## amorphous InGaZnO4 of low density (5.24 g/cm³), 24 Zn atoms, defect-free, quenched sample 1
r2SCAN results
remark: such values missed their lab check; a learned potential made the glass
overall mean magnitude of the ⁶⁷Zn NMR quadrupolar coupling C_Q: 26.2 MHz
mean absolute value of C_Q (e²qQ/h) for ⁶⁷Zn in the 3 ZnO3 polyhedra: 49.7 MHz
mean absolute value of C_Q (e²qQ/h) for ⁶⁷Zn in the 19 ZnO4 polyhedra: 23.2 MHz